r²SCAN gives an O atom (bonded to 1 In and 2 Ga; 2.29 Å from the defect) at interstitial H (charge +1; as a hydroxyl; nearest metals Ga at 2.3 Å, In at 2.5 Å, Ga at 2.5 Å, Zn at 2.6 Å and Ga at 2.7 Å) in InGaZnO4 quenched into the amorphous state at 270 K ps⁻¹ (remark: not checked against measurements; a learned potential made the glass; without the cell's charged background, about 0.2 eV higher per unit of positive charge; with the core hole its sign may differ) an O 1s binding energy shift in the initial-state approximation, relative to the O mean in the pristine film of 0.32 eV and an O 1s binding energy shift without final-state effects, relative to the same atom in the absence of the defect of 0.16 eV.